DFT results

Within HSE06+D3(BJ), a 2D form of TaZrHfS6 (P312) (2-layer) is found to have a density of states within about 0.2 eV of the Fermi energy of 0.345 states/eV per atom.

SrMg6Al2 (P4/mmm) was studied in MACE-MPA-0 (machine-learned potential), where its polycrystalline shear modulus in the Voigt-Reuss-Hill approximation equals 18.59 GPa, its VRH Young's modulus equals 47.82 GPa, its stiffness matrix element C11 equals 54.08 GPa, its stiffness matrix element C12 equals 24.42 GPa, its stiffness matrix element C13 equals 32.08 GPa and its stiffness matrix element C33 equals 50.12 GPa.

SnAg2 (C2/m) was studied in r2SCAN+D3(BJ)-ATM, where its density of states within about 0.4 eV of the Fermi energy equals 0.312 states/eV per atom.

AlNiPt2Co2 (C2/m) was studied in GGA-PBEsol, where its longitudinal wave velocity of the polycrystalline aggregate equals 5.115 km/s, its polycrystalline transverse sound velocity equals 2.605 km/s and its Debye temperature (elastic) equals 374.5 K.

Within PBEsol+D3(BJ), an arsenic-for-sulfur substitution (next to 2 Cd and 2 Zn) in Zn3CdS2Se2 (Amm2) (12.5% As substitution) (remark: doubtful) is found to have a net spin magnetic moment per cell of 0.300 μ_B and a maximum site-projected spin moment of 0.106 μ_B.

Within HSE, the neutral rhodium vacancy (14-fold site) in AuRh4Ti3 (R-3m) (32-atom cell, μ_i = μ_i(pure element)) (remark: doubtful: it includes the strain energy of another functional's geometry) is found to have an E_form of 2.53 eV.

In2ScYN4 (C2/m) was studied in GGA-PBEsol, where its bulk modulus B_0 equals 182 GPa.

Ca2Mg5As3N2 (I4/mmm) was studied in r²SCAN, where its density of states within about 0.4 eV of the Fermi energy equals 0.475 states/eV per atom.